First-principles data

HSE06 run on zinc-blende indium monoarsenide (F-43m, cubic), B replacing In finished: distance from the B atom to its nearest neighbour, As (charge 0) = 2.19 Å, displacement of the B atom from the lattice site (charge 0) = 0.05 Å